{"compound": "Ba₃ZrTiSnO₉", "space_group": "Amm2", "method": "PBE+U", "mean atomic volume [A^3/atom]": 14}
{"compound": "beryllium telluride (BeTe)", "space_group": "F4̄3m", "system": "(110) surface, 7.9 Å thick film", "method": "LAK", "remark": "doubtful: it includes the strain energy of another functional's geometry", "surface energy γ [J/m^2]": 0.4}
{"compound": "ice VIII (H2O)", "space_group": "I41/amd", "system": "N substituting for O, 25% N", "method": "PBE+D3(BJ)", "remark": "doubtful", "largest single-site spin moment (m_max) [Bohr magnetons]": 0.594}
{"compound": "tantalum tungsten molybdenum phosphide (TaWMoP₃)", "space_group": "Amm2", "system": "neutral tungsten-on-tantalum antisite, supercell size: 30 atoms", "method": "DFT (PBEsol)", "density of electronic states g(E) within roughly 0.4 eV on either side of the Fermi level [states/eV per atom]": 0.408}
{"compound": "Pt-Pd-Al-Zn compound PtPdAlZn", "space_group": "Fmmm", "method": "DFT (PBE)", "density of electronic states g(E) within roughly 0.4 eV on either side of the Fermi level [states/eV per atom]": 0.305}
{"compound": "baddeleyite-type TaNO", "system": "(001) surface, 5.1 Å thick film", "method": "DFT (PBE)", "remark": "doubtful: it includes the strain energy of another functional's geometry", "surface energy γ [J/m^2]": 1.3}
{"compound": "Li-Mg-Tl compound Li₂MgTl", "space_group": "Fm3̄m", "system": "(110) surface, 4.7 Å thick film", "method": "optB86b-vdW", "WF [eV]": 3.5}
{"compound": "Ta3CN2", "space_group": "Imm2", "system": "Si substituting for C (site 2 of 2), 16.7% Si", "method": "DFT (PBEsol)", "density of electronic states g(E) within roughly 0.4 eV on either side of the Fermi level [states/eV per atom]": 0.410}
{"compound": "Ru2CSi", "space_group": "P21", "system": "(100) surface, 8.8 Å film", "method": "DFT (PBEsol)", "density of electronic states g(E) within roughly 0.2 eV on either side of the Fermi level [states/eV per atom]": 0.523}
{"compound": "indium gallium nitride (InGa₅N₆)", "space_group": "Cm", "method": "DFT (PBEsol)", "arithmetic mean of the Voigt and Reuss shear moduli [GPa]": 93.71, "VRH-averaged elastic modulus E [GPa]": 238.9}
{"compound": "iridium silicide (IrSi)", "space_group": "P2₁3", "system": "(001) surface, 7.1 Å thick film", "method": "DFT (PBEsol)", "average nearest-neighbor distance [angstrom]": 2.418, "geometric slab thickness excluding atomic radii [angstrom]": 5.338, "shortest interatomic contact [angstrom]": 2.375}
{"compound": "MoSSe", "space_group": "Cm", "system": "freestanding sheet, 1 layer thick", "method": "PBE+D3(BJ)", "energy of cleavage [J/m^2]": 0.5}